HfZr2Ni4As4 (Pm) was studied in r²SCAN, where its average first-shell bond length around the Ni site equals 2.644 angstrom.